crystal & case & theory & remark & result \\
\hline
Cu(111) (clean surface) & reaction C2H5S2* → C2H4S + SH* at a full inhibitor layer of 1,2-ethanedithiol (bound by ethanedithiol → C2H5S2* + ½ H2; 6.1 per nm²), 1.48 nm² periodic slab model & transition-state theory on r2SCAN+rVV10 & this method missed its lab check on layers' densities and losses; its electronic state is in doubt; with estimated vibrations & log10 of net reaction events per site per second at 150 °C, disregarding competing reactions -7.2; log10 of net reaction events per site per second at 250 °C, disregarding competing reactions -3.3; log10 of net reaction events per site per second at 350 °C, disregarding competing reactions -0.6; log10 of net reaction events per site per second at 450 °C, disregarding competing reactions 1.3 \\
W(110) (clean surface) & reaction [C6H5N]H* + HfCl4 → [C6H5N]HfCl3* + HCl at a full inhibitor layer of aniline (bound by aniline → C6H6N* + ½ H2; 2.7 per nm²), less one molecule per cell,, 1.48 nm² supercell, gas pressure 10 Pa & transition-state theory on r2SCAN+rVV10 & not checked against measurements; from a constrained structure, not a true saddle; with estimated vibrations & log10 of net reaction events per site per second at 150 °C, disregarding competing reactions -3.0; log10 of net reaction events per site per second at 250 °C, disregarding competing reactions 0.6; log10 of net reaction events per site per second at 350 °C, disregarding competing reactions 2.9 \\
amorphous MoO$_{3}$ with 4.1 × 10¹⁴ OH/cm² (model of Mo native oxide) & reaction Ru(EtCp)(NC4H4) → C11H12NRu* + H* (by C-H scission; Ru(EtCp)(NC4H4) = (ethylcyclopentadienyl)(pyrrolyl)ruthenium), 1.46 nm² supercell, gas pressure 10 Pa & transition-state theory on optB88-vdW//r2SCAN+rVV10 & r2SCAN+rVV10 missed its lab check on sticking probabilities; an upper limit; from a constrained structure, not a true saddle; its electronic state is in doubt; one patch of a glass that a learned potential made; with estimated vibrations & log10 of net reaction events per site per second at 150 °C, disregarding competing reactions -17.6; log10 of net reaction events per site per second at 250 °C, disregarding competing reactions -12.2; log10 of net reaction events per site per second at 350 °C, disregarding competing reactions -10.3; log10 of net reaction events per site per second at 450 °C, disregarding competing reactions -9.2 \\
amorphous SiO$_{2}$ surface with an OH density of 4.1 nm⁻² & reaction O-H* + Ru(EtCp)2 → O-Ru(EtCp)* + EtCpH (Ru(EtCp)2 = bis(ethylcyclopentadienyl)ruthenium) at a full inhibitor layer of phenylphosphonic acid (bound by PhPO3H2 + OH* → PC6H6O3* + H2O; 3.4 per nm²), less one molecule per cell,, 1.45 nm² periodic slab model & optB88-vdW//r2SCAN+rVV10 & not checked against measurements; from a constrained structure, not a true saddle; one patch of a glass that a learned potential made; the slab has a lower form & apparent activation energy relative to the separated reactants 1.13 eV; ΔE‡ (from the adsorbed state) 2.28 eV \\